DFT results

| compound | space group | method | result |
|---|---|---|---|
| La4MgAgZn2 | R-3m | r2SCAN | ε′(633 nm) -5.1; Im(ε) at 633 nm 20 |
| LaSc₂Au₄Al | R-3m, no. 166 | r2SCAN | Drude plasma frequency 2.48 eV; Fermi-surface rms average of v_F 3.20 ×10⁵ m/s; ρλ 29.8 ×10⁻¹⁶ Ω m²; minimum plasma frequency 2.32 eV; maximum plasma frequency 2.55 eV; product of resistivity and electron mean free path along the most favourable axis 27.7 ×10⁻¹⁶ Ω m² |